With r²SCAN, we obtain for a-Zn0.41In0.28Sn0.24W0.07O1.52 (remark: a learned potential made the glass) a low-frequency dielectric constant of 17.187. With r²SCAN, we obtain for a-Ta0.84Sc0.1Mg0.06O2.31 (remark: a learned potential made the glass) a low-frequency dielectric constant of 18.032. With r²SCAN, we obtain for amorphous Ge22Se63S15 (remark: a learned potential made the glass) a low-frequency dielectric constant of 7.064. With r²SCAN, we obtain for a-Se0.45Te0.28Ge0.27 (remark: a learned potential made the glass) a low-frequency dielectric constant of 11.519. Calculations on a-Se0.66Te0.23Ge0.11 with r²SCAN+rVV10 (remark: a learned potential made the glass) yield an εs of 16.9. With r²SCAN, we obtain for amorphous Ta84Te16 oxide (remark: a learned potential made the glass) a low-frequency dielectric constant of 20.532. With r²SCAN, we obtain for a-Si0.74Al0.15Ti0.11O1.93 (remark: a learned potential made the glass) a low-frequency dielectric constant of 5.050. With r²SCAN, we obtain for amorphous Hf91Sc9 oxynitride with 44% N (remark: a learned potential made the glass) a low-frequency dielectric constant of 24.363. Calculations on amorphous Si79P21 oxide with r²SCAN (remark: a learned potential made the glass) yield a low-frequency dielectric constant of 4.180. Calculations on a-Si0.64Na0.27P0.09O1.64 with r²SCAN (remark: a learned potential made the glass) yield a low-frequency dielectric constant of 5.035. Calculations on amorphous Ge23Te41S36 with r²SCAN (remark: a learned potential made the glass) yield a low-frequency dielectric constant of 14.416. Calculations on a-Zn0.51Ga0.3Si0.19O1.34 with r²SCAN (remark: a learned potential made the glass) yield a low-frequency dielectric constant of 10.315. Calculations on amorphous silicon boron oxynitride (B/(Si+B) = 0.41, N/(N+O) = 0.25) with r²SCAN (remark: a learned potential made the glass) yield a low-frequency dielectric constant of 4.458. With r²SCAN, we obtain for a-Ge0.63Nb0.29Ti0.08O2.15 (remark: a learned potential made the glass) a low-frequency dielectric constant of 9.521. Calculations on a-Al0.65La0.35Ox with r²SCAN (remark: a learned potential made the glass) yield a low-frequency dielectric constant of 15.913. With r²SCAN, we obtain for amorphous Al51Sr49 oxide (remark: a learned potential made the glass) a low-frequency dielectric constant of 10.488. With r²SCAN, we obtain for a-Ta0.6Zr0.34Te0.06O2.3 (remark: a learned potential made the glass) a low-frequency dielectric constant of 19.553. With r²SCAN, we obtain for amorphous As32S63Se5 (remark: a learned potential made the glass) a low-frequency dielectric constant of 9.122. Calculations on a-Nb0.39Ti0.34Hf0.27O2.2 with r²SCAN (remark: a learned potential made the glass) yield a low-frequency dielectric constant of 24.434.